Calculated properties

Calculations on the aqueous equilibrium [B(C2H4NO2)(OH)2] + C2H5NO2 ⇌ [B(C2H4NO2)(C2H5NO2)(OH)2] (ligand, in any protonation state: glycinate) with ωB97M-V/SMD//B3LYP-D4 with no outer waters (remark: not checked against measurements, and ωB97M-V/SMD's mean absolute error on binding constants is 9.3 log units) yield a log10 equilibrium constant (25 °C) of -4.8 and a standard-state reaction Gibbs free energy (25 °C) of 27.4 kJ/mol.
With harmonic transition-state theory on rev-vdW-DF2, we obtain for the reaction HI* + O* → OH* + I* on Cu(111) (remark: this method missed its lab check on barriers; probably too high; no saddle, as the path falls straight to the products) a log10 of the forward rate constant in site⁻¹ s⁻¹ at 200 °C and unit coverages of 13.0, a log10 of the forward rate constant in site⁻¹ s⁻¹ at 300 °C and unit coverages of 13.1 and a log10 of the forward rate constant in site⁻¹ s⁻¹ at 400 °C and unit coverages of 13.1.
With PBEsol on HSE06 geometries, we obtain for a silicon–oxygen defect pair (SiB–ON) in BN (F-43m, cubic) (charge +1, spin 1/2, about Cs symmetry, nucleus: B with 4 N at 1.56 to 1.58 Å, 2.44 Å from the atom with the most spin) (remark: this charge is never the stable one) an isotropic component of the boron-11 hyperfine interaction of 4.46 MHz, an axial part b of the boron-11 hyperfine tensor (where A∥ = a + 2b) of 0.47 MHz, a boron-11 quadrupole coupling constant (QCC) of 0.25 MHz and an atomic spin population (Voronoi partitioning) of 0.006 electrons.
With a mean-field microkinetic model on r2SCAN+rVV10//rev-vdW-DF2 (worse than guessing on published processes), we obtain for thermal ALD of TiN on N/Ti-terminated TiN(100) from Ti(CH3)2Cp2, then H2, then NH3 (doses: 10 Pa for 2 s then 100 Pa for 10 s then 100 Pa for 10 s, with 5 s purges) (remark: this model missed its lab check; the model lacks some of a nitride's states, so a lack of growth may be false; the model has no sink for the precursor's carbon, so any that stays limits growth; no growth of TiN, with solid C favoured; that may be false, as this functional puts deposition too far uphill) a net GPC (N, 200 °C) of 0.00 atoms/nm² and a net GPC (Ti, 200 °C) of 0.00 atoms/nm².
Calculations on the aqueous cleavage of the Si-N bond of Si(NH2)2F-NHSiH3 (a cluster model of silicon nitride) by HF2⁻ with NH4⁺ (3 further explicit waters, etchant at 1 mol/L, its parts already together, associative path) with ωB97M-V/SMD//B3LYP-D4 (remark: this method missed its lab check) yield a ΔG(isolated reactants → H-transfer TS4) at 25 °C of -48.5 kJ/mol, a relative Gibbs energy of intermediate 4 (adduct, 25 °C, separated reactants taken as zero) of -68.1 kJ/mol, a Gibbs free energy of TS5 (H transfer) relative to the separated reactants at 25 °C of -24.3 kJ/mol, a relative free energy ΔG of the adduct IM5 at 25 °C (separated reactants taken as zero) of -57.6 kJ/mol and a ΔG(TS6, Si–N cleavage) vs. separated reactants at 25 °C of -29.3 kJ/mol.
With PBEsol on HSE06 geometries, we obtain for a titanium–gallium defect pair (TiSi–GaSi) in 4H-SiC (4H polytype, charge 0, spin 1/2, on the hexagonal site of Si and the quasi-cubic site of Si, about Cs symmetry, nucleus: Ti with 4 C at 1.97 to 2.01 Å, part of the defect, 3.7 Å from the atom with the most spin) (remark: probably depends on the cell's size) an atomic spin population (Voronoi partitioning) of 0.001 electrons.
Calculations on La substituting for Zr in amorphous Ru50Zr50 (mean over sites) with PBEsol on r2SCAN geometries (remark: not checked against measurements; a learned potential made the glass; only 1 site gave a value) yield an E_f of the substitutional defect relative to bulk La and bulk Zr of 1.08 eV.
With r2SCAN on HSE06 geometries, we obtain for a tantalum–calcium defect pair (TaHf–CaHf) in m-HfO2 (charge 0, spin 1/2, about C1 symmetry, nucleus: Ca with 7 O at 2.25 to 2.37 Å, part of the defect, 2.35 Å from the atom with the most spin) (remark: this charge is never the stable one; the isotropic part lacks core polarization) a ⁴³Ca Fermi-contact hyperfine constant of -9.36 MHz and an anisotropic ⁴³Ca hyperfine constant b (A∥ = a + 2b) of -2.58 MHz.
Calculations on Ru substituting for Sc at the coincidence interface of Al3Sc(111) with Ti-terminated TiN(111) (one solute atom per 0.87 nm², matched at 1:4 surface cells, rotated by 0°, TiN strained by -3.4% and -3.4%) with r2SCAN (remark: not checked against measurements; an idealized interface, with no sites tried inside the TiN; the conductor would break within itself first) yield a surface segregation energy from a substitutional site in bulk Al3Sc to the TiN fracture surface (negative if favorable) of 1.44 eV.
Calculations on the gas-phase reaction MoH2Cp2 + Si(NH2)4 → MoH(NHSi(NH2)3)Cp2 + H2 (second reactant: a molecular model of an amino group; surface modeled: silicon nitride) with ωB97X-D3(BJ) yield a Mo–H interatomic distance for the bond that reacts in the first reactant of 1.67 Å, a Mayer bond order (MBO) of the reactive Mo–H bond in the first reactant of 0.84, a Mo Hirshfeld charge (first reactant) of 0.35 e, a length of the reacting H–N bond in the second reactant of 1.01 Å and a H–N Mayer bond order in the second reactant (reacting bond) of 0.95.
Calculations on an N atom (bonded to 2 C and Si; one of 2 alike) of intact adsorbed SiH2(NEt2)2 on Ir(111) (clean surface) (coverage 0.63 per nm²) with r2SCAN ΔSCF on r2SCAN+rVV10 geometries (remark: not checked against measurements; at best metastable, as a reacted form is lower) yield a core-level N 1s binding-energy shift (relative to N bonded to 2 C and Si in gaseous SiH2(NEt2)2, after adding the adsorbate-free surface's work function) of 0.00 eV, an initial-state part of the N 1s shift (relative to N bonded to 2 C and Si in gaseous SiH2(NEt2)2, after adding the adsorbate-free surface's work function) of 2.00 eV and a final-state (screening) part of the N 1s shift (relative to N bonded to 2 C and Si in gaseous SiH2(NEt2)2, after adding the adsorbate-free surface's work function) of -2.00 eV.
Calculations on Au on Si's site next to Se on Si's site in diamond cubic Si (Fd-3m) (net spin 2 μB at charge +1 and 1 μB at charge 0) with r2SCAN + one-dimensional multiphonon theory with HSE06 coupling (remark: the spin is unsure; the carrier changes its orbital on the way; from an extrapolated curve; other routes probably dominate; such values missed their lab check badly, and real capture can be far faster) yield a direct multiphonon electron capture cross-section at 300 K, charge state +1 of 1.5e-18 cm².
Calculations on Si interstitial near the SiO2/Si3N4 interface (1.8 Å into the amorphous SiO2 from interface 1, bonded to 1 N + 2 O + 1 Si at charge +2, bonded to 2 O + 2 Si at charge 0) with HSE06 (remark: one site in one model; includes a wider rearrangement of the stack; the defect moves or rebonds away from this site; not converged with the cell's size; this method missed its lab check) yield a defect effective U parameter centered on charge state +1 of -0.62 eV.
With r2SCAN, we obtain for a magnesium–carbon defect pair (MgHf–CO) in ordered Hf0.5Zr0.5O2 (Pc, monoclinic) (polar orthorhombic phase, Hf and Zr in alternate (001) planes, charge -2, on the O site with 2 Hf at 2.04 to 2.14 Å and 1 Zr at 2.17 Å) a net atomic charge from Bader analysis for one O atom 3.8 Å from the center of the defect of -1.34 e and a net atomic charge from Bader analysis for one Zr atom 4.2 Å from the center of the defect of 2.66 e.
With HSE06, we obtain for a scandium–beryllium defect pair (ScGa–BeGa) in GaN (net spin 1 μB at charge 0 and 0 μB at charge -1) (remark: such barriers missed their lab check, and real ones can be far lower) an electron capture barrier E_b (classical, CCD, initial charge state q = 0) of 1.34 eV.
With r2SCAN ΔSCF on r2SCAN+rVV10 geometries, we obtain for an F atom (bonded to Ga of the surface) of reacted XeF2 (split into Xe (with no bond to the surface), F (on Ga) and F (on As)) on bare In0.5Ga0.5As(110) surface (coverage 0.69 per nm²) (remark: its lab check passed, but had no case like this; the alloy is an ordered stand-in; other products may be lower) a BE(F 1s) relative to E_vac of the surface prior to adsorption (single-line experimental calibration) of 688.05 eV.
Calculations on the reaction COOH* → CO* + OH* on Al/Cu-terminated η2-CuAl(001) (axes b < c < a) with optB88-vdW//rev-vdW-DF2 (remark: the same calculation in rev-vdW-DF2 missed its lab check) yield a forward barrier E_a,fwd, referenced to the adsorbed reactant of 0.58 eV.
Calculations on crystalline AlAs (F-43m) containing 6.25 Ge_Al impurities per hundred Al sites (1.4×10²¹ cm⁻³) (periodic array of neutral dopants, at the undoped r2SCAN lattice, no spin-orbit coupling) with LAK on r2SCAN geometries (remark: not checked against measurements) yield a computed majority-spin in-gap impurity band centroid above the valence band edge of 1.85 eV, a computed lower edge of the majority-spin in-gap impurity band relative to the VBM of 1.58 eV, a computed majority-spin in-gap impurity band maximum above the valence band edge of 1.95 eV, an electron occupancy of the in-gap impurity band in the majority-spin channel of 98 %, a Ge contribution to the majority-spin impurity band in the band gap of 30 % and a percentage of the dopant-induced majority-spin band in the gap residing on the atoms next to germanium of 45 %.
With RPBE, we obtain for Zn diffusion along the Σ7 (321)[-111] symmetric tilt grain boundary in fcc Rh (remark: the same calculation in r2SCAN missed its lab check; may depend on the cell's width) an E_m^[1-45] (Zn interstitial/interstitialcy) of 1.41 eV.
With r2SCAN, we obtain for a Zn atom (bonded to 4 O; 3.51 Å from the defect) at an O vacancy holding one H (charge -1; as H on metal; the missing O was bonded to 1 In and 3 Zn; nearest metals Zn at 1.9 Å, Zn at 2.1 Å, Zn at 2.1 Å, In at 2.2 Å and Zn at 3.1 Å) in a-InZnO (In:Zn = 1:3) (remark: not checked against measurements; a learned potential made the glass; it may ionize in a larger cell; metals trap two of the electrons, and in HSE06 such forms are almost never as stable as charge +1; without the cell's charged background, about 0.2 eV higher per unit of positive charge; with the core hole its sign may differ) a Zn 1s binding energy shift without final-state effects, relative to the Zn average in the defect-free film of -0.17 eV and a defect-induced initial-state shift in the Zn 1s binding energy of the same atom of 0.07 eV.
Calculations on the product complex of the gas-phase protolysis Cu(hfac)(cod) + HI → Cu(cod)I + Hhfac (singlet; Hhfac: hexafluoroacetylacetone (enol), cod: 1,5-cyclooctadiene, hfac: hexafluoroacetylacetonate) with ωB97M-V//ωB97X-D3(BJ) (remark: not checked against measurements) yield an enthalpy change from the free reactants at 298 K of -49.5 kJ/mol.
Calculations on the reaction I* + H* → HI(g) (recombinative desorption) at two neighbouring top atoms (Ge-I and Ge-H) on otherwise H-covered Ge(111) (1.25 nm² cell) with RPBE//r2SCAN+rVV10 (remark: r2SCAN+rVV10 missed its lab check on barriers; no saddle was found) yield a barrier height of 1.87 eV.
With r2SCAN+rVV10 + harmonic transition-state theory, we obtain for near-interface V_O, amorphous Al2O3 on 1L MoS2 (3.7 Å into the amorphous Al2O3 from interface 1, total charge +1, reaction: H in the O vacancy → the vacancy + H on a nearby anion) (remark: one path at one site in one model; only H's modes are counted; no tunnelling; not checked against measurements) a KIE (k_H/k_D) of the forward reaction at 125 °C of 1.6, a KIE (k_H/k_D) of the forward reaction at 400 °C of 1.5, a H/D KIE for the reverse step at 125 °C of 4.3 and a H/D KIE for the reverse step at 400 °C of 2.5.
Calculations on an O atom (bonded to 3 In and 1 Zn; 3.15 Å from the defect) at an O vacancy (charge +2; the missing O was bonded to 2 In, 1 Ga and 1 Zn; nearest metals In at 2.3 Å, In at 2.3 Å, Ga at 2.3 Å, Zn at 2.4 Å and Ga at 3.6 Å) in amorphous In-Ga-Zn oxide (In:Ga:Zn = 3:2:1) with r2SCAN (remark: not checked against measurements; a learned potential made the glass; includes a lasting rearrangement of the glass; without the cell's charged background, about 0.2 eV higher per unit of positive charge; with the core hole its sign may differ) yield an O 1s binding energy shift without final-state effects, relative to the O average in the defect-free film of 0.08 eV and a defect-induced initial-state shift in the O 1s binding energy of the same atom of -0.07 eV.
Calculations on the etch step (*O)2Si(OH)2 + H2O(g) → (*O)Si(OH)3 + *OH (H2O breaking the Si-O back bond, with a neighbouring group of the surface as the proton's relay; once the site has reacted with 1 H2O) on hydroxylated (101) face of α-cristobalite (SiO2) bearing 4.9 Q³ silanols per nm² (1.63 nm² cell) with r2SCAN+rVV10 (remark: this method missed its lab check on barriers; a higher saddle may lie on the way) yield an E_a (from the adsorbed state) of 1.95 eV, an E_TS (relative to separated reactants) of 1.22 eV and a reverse barrier of 1.37 eV.
With rev-vdW-DF2, we obtain for the reaction Ru(dmbd)(CO)3* + O* → Ru(dmbd)(CO)2* + CO2* on Ru(10-15) (dmbd: 2,3-dimethylbutadiene) (remark: this method puts whole depositions too far uphill; a bond is so stretched that an adsorbate may be little more than its pieces) a reaction energy at infinite separation of the adsorbed species of -0.12 eV.
Calculations on platinum substituting for silicon (PtSi) in Mo3Si (Pm-3n, cubic) (rich limits set by the pure elements or spontaneous vacancies, ignoring other compounds) with optB86b-vdW on r2SCAN geometries (remark: not checked against measurements) yield a solution energy of Pt under Mo-rich conditions, relative to bulk Pt of -0.46 eV and a solution energy of Pt under Si-rich conditions, relative to bulk Pt of 0.77 eV.
With rev-vdW-DF2//r2SCAN+rVV10, we obtain for the reaction Ga(C2H5)3(g) + H* → Ga(C2H5)2* + C2H6(g) (exchange with a surface group; the molecule's C atom bonds to the surface group's H atom, and the rest of the molecule stays on the surface) at a surface P atom on H:GaP(001)-2×2 (one H on each dimer, 1.18 nm² cell) (remark: not checked against measurements; includes a rearrangement after desorption) an overall energy barrier including desorption (largest rise from any state to a later one) of 0.79 eV.
Calculations on the reaction O-H* + SiH3(NiPr2) → O-SiH3* + HNiPr2 (first ligand exchange) on hydroxylated β-Ga2O3(010), with 5.8 terminal OH and 5.8 bridging OH per nm² (1.37 nm² cell) with r2SCAN+rVV10 (remark: other bonds change too) yield an E_HOMO − E_vac of the slab after the reaction step with any gaseous product removed of -6.95 eV, a slab ε_LUMO referenced to the vacuum level (after the step, any evolved gas removed) of -3.55 eV and an outward dipole of the supercell after the reaction and removal of any gaseous by-product, minus that of the pre-reaction surface of -0.04 e Å.
With r2SCAN ΔSCF on r2SCAN+rVV10 geometries, we obtain for an F atom (in ClF2; bonded to Cl; accepting an H bond from O) of reacted ClF3 (split into ClF2 (on O and Zn) and F (on Zn)) on hydroxylated (0001) surface of wurtzite ZnO with 5.6 bridging OH groups per nm² (coverage 0.92 per nm²) (remark: its lab check passed, but had no case like this; the slab has an unscreened polarization field; the slab's own field lowers the top's lines by roughly 0.2 eV against the substrate's; other products may be lower; less sure, as electrons probably drifted into a level that the hole pulls down) a BE(F 1s) relative to E_vac of the surface prior to adsorption (single-line experimental calibration) of 688.04 eV.
With harmonic transition-state theory on rev-vdW-DF2, we obtain for the reaction cyclo[CH2CH2CH2CH2CH2CH2]* → cyclo[CH2CH2CH2CH2CH2CH]* + H* on Mo/Si-terminated tetragonal MoSi2(110) (remark: this method missed its lab check on barriers) a base-10 logarithm of the forward reaction rate constant in s⁻¹ at 200 °C of 2.8, a base-10 logarithm of the forward reaction rate constant in s⁻¹ at 300 °C of 4.5, a base-10 logarithm of the forward reaction rate constant in s⁻¹ at 400 °C of 5.7, a log10 of the backward rate constant in site⁻¹ s⁻¹ at 300 °C and unit coverages of 7.2 and a log10 of the reaction probability per gas-surface collision at 300 °C of -5.5.
Calculations on Cl at a vacancy of Os near Os on Al's site in OsAl (Pm-3m, cubic) with PBEsol (remark: not checked against measurements) yield a formation energy referenced to Cl substituting for Al of -0.31 eV.